Calculated properties

At the r²SCAN level, a neutral O vacancy (3-fold site) in BaCaRu2O8 [R-3] (36-atom cell, from the pure elements) shows an E_form of 2.22 eV. According to EV93, Mo1 Nb1 Pt14 [No. 123] has a near-Fermi-level density of states (DOS, window half-width ≈ 0.4 eV) of 0.924 states/eV per atom. At the r2SCAN+rVV10 level, the (110) face of Hf2 Ni1 Ta1 [No. 123] (13.2 Å film) shows a near-Fermi-level density of states (DOS, window half-width ≈ 0.2 eV) of 0.882 states/eV per atom. According to LDA, W substituting for Cu in stannite Cu2CdSnSe4 [I-42m] (1 in 8) has a theoretical HOMO-LUMO energy gap ΔE_HL of 0.000 eV. At the HSE06 level, the (10-10) face of Cs2 I3 K1 [No. 164] (13.6 Å film) shows a theoretical minimum direct band gap of 3.990 eV. According to PET-MAD-S 1.6 (machine-learned potential), the (110) surface of Sr2MgBi2 [Cmc21] (14.1 Å film) has a surface energy per unit area of 0.79 J/m². According to GGA-PBEsol, the (001) face of Al1 Cu2 [No. 141] (22.2 Å film) has a work function Φ of 4.45 eV. According to LDA, the (11-20) surface of BaMgZn2Ga2 [P-3m1] (8.8 Å film) has a work function Φ of 3.64 eV. According to MACE-MPA-0 (machine-learned potential), CaZnSbH [R-3m] has an E_form of -0.56 eV/atom. At the N12 level, the (100) face of η-uranium trioxide (7.8 Å film) shows an IP of 7.07 eV. At the GGA-PBEsol level, Fe substituting for Rh in Hf3Rh2In3 [P-62m] (1 in 6) shows a near-Fermi-level density of states (DOS, window half-width ≈ 0.4 eV) of 0.486 states/eV per atom. According to LDA, a sheet of MgI2 [R-3m] (3 layers) has a theoretical energy band gap of 3.42 eV. According to LDA, a neutral Mg antisite on the Co site in magnesium cobalt hydride [No. 129] (32-atom cell) has a theoretical HOMO-LUMO energy gap ΔE_HL of 0.000 eV. According to MACE-MPA-0 (machine-learned potential), As1 Ga5 P2 Sb2 [No. 44] has a θ_D^el of 291.8 K. At the SOGGA level, a substitutional Au impurity at the Mg site in Cu1 La4 Mg1 [No. 123] (25% Au) shows a near-Fermi-level density of states (DOS, window half-width ≈ 0.4 eV) of 1.207 states/eV per atom. According to GGA-PBEsol, Tl2Se5 [C2/m] has a wavenumber of the lowest-lying optical phonon at the Brillouin zone centre (negative if imaginary) of 35.03 1/cm. According to r2SCAN+rVV10, a neutral Ca vacancy in double perovskite Ca2FeSbO6 (40-atom cell) (remark: not the ground state) has a M_tot per cell of 18 μ_B and a highest spin moment of any atom of 4.023 μ_B. According to r2SCAN+SOC, neutral interstitial Sn in Ca1 Sb1 Sn2 [No. 123] (32-atom cell) has a near-Fermi-level density of states (DOS, window half-width ≈ 0.4 eV) of 0.396 states/eV per atom. According to rVV10, Ca1 Ga5 Ru2 [No. 12] has a theoretical energy band gap of 0.00 eV. According to optB88-vdW, the (11-20) face of ordered Hf0.5Ti0.5N [No. 166] (7.7 Å film) has a near-Fermi-level density of states (DOS, window half-width ≈ 0.2 eV) of 0.599 states/eV per atom. According to TM, the (010) face of C1 N1 S1 Tl1 [No. 57] (10.0 Å film) has an IP of 5.67 eV. According to rev-vdW-DF2, the (100) face of zirconium monosulfide [No. 129] (16.1 Å film) has a work function Φ of 3.63 eV. At the SevenNet-0 (machine-learned potential) level, a substitutional Fe impurity at the Co site in cobalt distannide [No. 140] (1 in 8) shows a substitution energy of 0.22 eV. According to PET-MAD-S 1.6 (machine-learned potential), a substitutional As impurity at the Ge site in Ca3 Ge2 In3 Ir1 [No. 157] (1 in 6) has a substitution energy of -1.13 eV.